a Ge dangling bond (backed by three Si) near the interface of SiO2 on relaxed Si0.75Ge0.25(001), 0.5 Å into the Si0.75Ge0.25 from interface 2, total charge 0, reaction: Ge• + H2O → Ge-OH + H
functional: HISS
remark: one path at one site in one model; the released atom ends up bonded, not free; an end point may not be fully relaxed; the path dips below its start; the reactants have a lower arrangement; not checked against measurements
initial-state energy relative to the isolated neutral dangling bond and gas-phase H$_{2}$O: 0.16 eV

a Si dangling bond (backed by one Ge, one O and one Si) near the interface of HfO2/SiO2 on Si0.75Ge0.25(001) strained to Si, 0.6 Å into the Si0.75Ge0.25 from interface 1, the upper (001) face of Si0.75Ge0.25 against SiO2, total charge 0, reaction: Si• + H2O → Si-OH + H
functional: HSE
remark: one path at one site in one model; the released atom ends up bonded, not free; an end point may not be fully relaxed; the path dips below its start; not checked against measurements
initial-state energy relative to the isolated neutral dangling bond and gas-phase H$_{2}$O: 0.09 eV

SiO$_{2}$ on strained Si$_{0.5}$Ge$_{0.5}$(001), lattice-matched in-plane to Si, Si dangling bond (backed by two Si and one Ge, a model of the Pb1 centre) near the interface, 1.0 Å into the Si0.5Ge0.5 from interface 1, total charge 0, reaction: Si• + H2O → Si-OH + H
functional: LC-ωPBE
remark: one path at one site in one model; the bonds that change differ from those named; the released atom ends up bonded, not free; an end point may not be fully relaxed; not checked against measurements
initial-state energy relative to the isolated neutral dangling bond and gas-phase H$_{2}$O: -0.09 eV
apparent reaction barrier measured from the isolated neutral dangling bond and gaseous H$_{2}$O: 1.74 eV